Calculated properties

Q: What does LAK on r2SCAN geometries give for a Ga atom (bonded to 4 O; 3.36 Å from the defect) at an O vacancy holding one H (charge +1; as H on metal; the missing O was bonded to 3 Ga; nearest metals Ga at 1.8 Å, Ga at 1.9 Å, Ga at 2.8 Å, Ga at 3.5 Å and Ga at 3.7 Å) in amorphous gallium zinc oxide with an atomic Ga:Zn ratio of 2:1 (remark: such values missed their lab check; a learned potential made the glass; includes a lasting rearrangement of the glass)?
A: The ⁷¹Ga NMR quadrupolar coupling parameter C_Q is 14.4 MHz.

Task: estimate the LAK on r2SCAN geometries result for a Ga atom (neighbours O at 1.84, 1.89, 1.99, 2.02, 2.11 and 2.24 Å; nearest metal Ga at 2.90 Å; 2.59 Å from the defect) at interstitial H (charge +1; as a hydroxyl; nearest metals Ga at 2.6 Å, In at 2.7 Å, In at 2.8 Å, In at 2.8 Å and Ga at 3.1 Å) in amorphous indium gallium oxide with an atomic In:Ga ratio of 2:1 (remark: such values missed their lab check; a learned potential made the glass).
Answer: ⁷¹Ga NMR quadrupolar coupling parameter C_Q 20.4 MHz and quadrupolar asymmetry parameter η_Q 0.65

Task: estimate the HSE06 on r2SCAN geometries result for a Ga atom (bonded to 4 O; 3.87 Å from the defect) at interstitial H (charge -1; as a hydroxyl; nearest metals Zn at 2.6 Å, Ga at 2.6 Å, Zn at 2.7 Å, Zn at 2.8 Å and Ga at 2.9 Å) in amorphous gallium zinc oxide with an atomic Ga:Zn ratio of 1:1 (remark: such values missed their lab check; a learned potential made the glass; metals trap two of the electrons).
Answer: ⁷¹Ga NMR quadrupolar coupling parameter C_Q 25.4 MHz

Task: estimate the HSE06 on r2SCAN geometries result for a Ga atom (bonded to 4 O; 2.50 Å from the defect) at an O vacancy holding two H (charge 0; as two H on metals; the missing O was bonded to 2 Ga and 1 Zn; nearest metals Ga at 1.8 Å, Ga at 1.9 Å, Zn at 2.5 Å, Ga at 2.6 Å and Zn at 3.2 Å) in a-In–Ga–Zn–O with cation ratio In:Ga:Zn = 1:3:6 (remark: such values missed their lab check; a learned potential made the glass).
Answer: ⁷¹Ga NMR quadrupolar coupling parameter C_Q 19.3 MHz

Task: estimate the r2SCAN with semicore states result for a Ga atom (bonded to 4 O at 1.83 to 1.89 Å) (the lower in coupling of 2 such) in amorphous gallium zinc oxide with an atomic Ga:Zn ratio of 5:1 (quenched structure 3, no defects) (remark: such values missed their lab check; a learned potential made the glass).
Answer: ⁷¹Ga NMR quadrupolar coupling parameter C_Q 12.9 MHz

Task: estimate the LAK on r2SCAN geometries result for a Ga atom (bonded to 5 O at 1.83 to 2.32 Å) in amorphous indium gallium oxide with an atomic In:Ga ratio of 1:2 (quenched structure 6, no defects) (remark: such values missed their lab check; a learned potential made the glass).
Answer: ⁷¹Ga NMR quadrupolar coupling parameter C_Q 26.7 MHz

Task: estimate the HSE06 on r2SCAN geometries result for a Ga atom (bonded to 4 O; 3.38 Å from the defect) at an O vacancy (charge 0; the missing O was bonded to 3 Ga; nearest metals Ga at 1.5 Å, Ga at 1.6 Å, Ga at 2.1 Å, Ga at 3.2 Å and Ga at 3.4 Å) in amorphous Ga2O3 (remark: such values missed their lab check; a learned potential made the glass).
Answer: ⁷¹Ga NMR quadrupolar coupling parameter C_Q 20.4 MHz

Task: estimate the LAK on r2SCAN geometries result for a Ga atom (bonded to 4 O at 1.85 to 1.93 Å) in a-In–Ga–Zn–O with cation ratio In:Ga:Zn = 2:3:1 (quenched structure 3, no defects) (remark: such values missed their lab check; a learned potential made the glass).
Answer: ⁷¹Ga NMR quadrupolar coupling parameter C_Q 23.7 MHz

Q: What does LAK on r2SCAN geometries give for a Ga atom (bonded to 4 O; to 5 O without the defect; 2.90 Å from the defect) at interstitial H (charge -1; as H on metal; nearest metals In at 1.7 Å, Ga at 2.3 Å, Ga at 2.7 Å, Ga at 2.9 Å and Ga at 3.0 Å) in amorphous In-Ga oxide (In:Ga = 1:5) (remark: such values missed their lab check; a learned potential made the glass; usually not the lowest form at this charge; includes a lasting rearrangement of the glass)?
A: The ⁷¹Ga NMR quadrupolar coupling parameter C_Q is -16.4 MHz.

Q: What does HSE06 on r2SCAN geometries give for a Ga atom (neighbours O at 1.75, 1.79 and 1.83 Å; nearest metal Zn at 2.59 Å; 2.38 Å from the defect) at an O vacancy (charge +2; the missing O was bonded to 2 In and 1 Ga; nearest metals Ga at 2.4 Å, In at 2.4 Å, In at 2.4 Å, Zn at 3.0 Å and In at 3.6 Å) in a-In–Ga–Zn–O with cation ratio In:Ga:Zn = 1:2:1 (remark: such values missed their lab check; a learned potential made the glass)?
A: The ⁷¹Ga NMR quadrupolar coupling parameter C_Q is 58.0 MHz and the quadrupolar asymmetry parameter η_Q is 0.60.

Q: What does LAK on r2SCAN geometries give for a Ga atom (bonded to 4 O; 3.89 Å from the defect) at interstitial H (charge -1; as H on metal; nearest metals Ga at 1.6 Å, Zn at 2.9 Å, Zn at 3.1 Å, Ga at 3.2 Å and Zn at 3.4 Å) in amorphous gallium zinc oxide with an atomic Ga:Zn ratio of 1:2 (remark: such values missed their lab check; a learned potential made the glass; usually not the lowest form at this charge)?
A: The ⁷¹Ga NMR quadrupolar coupling parameter C_Q is 21.0 MHz.

Q: What does r2SCAN give for a Ga atom (bonded to 4 O; 3.47 Å from the defect) at an O vacancy holding one H (charge -1; as H on metal; the missing O was bonded to 2 Ga and 1 Zn; nearest metals Ga at 1.5 Å, Ga at 1.6 Å, Zn at 2.0 Å, Ga at 3.5 Å and Zn at 3.5 Å) in amorphous In-Ga-Zn oxide (In:Ga:Zn = 1:3:2) (remark: such values missed their lab check; a learned potential made the glass; metals trap two of the electrons, and in HSE06 such forms are almost never as stable as charge +1)?
A: The ⁷¹Ga NMR quadrupolar coupling parameter C_Q is 16.7 MHz and the quadrupolar asymmetry parameter η_Q is 0.30.